{"compound": "barium tin oxide (Ba2Sn3O8)", "space_group": "C2/m", "system": "+1.5% biaxial strain in the (001) plane", "method": "GGA-PBEsol", "remark": "without LO-TO splitting", "highest optical phonon frequency at Γ [cm⁻¹]": 592}
{"compound": "ordered Cd0.5Zn0.5S", "space_group": "Pmc2_1", "method": "r²SCAN", "remark": "without LO-TO splitting", "highest optical phonon frequency at Γ [cm⁻¹]": 324}
{"compound": "ordered Ga0.2Al0.8N", "space_group": "Immm", "system": "+3% uniaxial strain along [010]", "method": "GGA-PBEsol", "remark": "without LO-TO splitting", "highest optical phonon frequency at Γ [cm⁻¹]": 780}
{"compound": "nickel gold telluride (NiAuTe)", "space_group": "F-43m", "method": "HSE", "remark": "without LO-TO splitting", "highest optical phonon frequency at Γ [cm⁻¹]": 179}
{"compound": "WSnS2Te2", "space_group": "P-6m2", "method": "r2SCAN+rVV10", "remark": "without LO-TO splitting", "highest optical phonon frequency at Γ [cm⁻¹]": 359}
{"compound": "LaNi2Al3", "space_group": "P6/mmm", "method": "HSE12s", "remark": "without LO-TO splitting", "highest optical phonon frequency at Γ [cm⁻¹]": 415}
{"compound": "intermetallic Sc2Pb", "space_group": "P6_3/mmc", "method": "HSE", "remark": "without LO-TO splitting", "highest optical phonon frequency at Γ [cm⁻¹]": 222}
{"compound": "strontium aluminum niobate", "space_group": "Fm-3m", "system": "-1% biaxial strain in the (001) plane", "method": "GGA-PBEsol", "remark": "without LO-TO splitting", "highest optical phonon frequency at Γ [cm⁻¹]": 856}